First-principles data

With LDA, we obtain for a Bi-for-Sn substitution ($\mathrm{Bi_{Sn}}$) in SnSi$_2$Ge$_3$ (space group I$\bar{4}$m2, tetragonal) (1 of 5 replaced) a substitutional energy of 1.06 eV.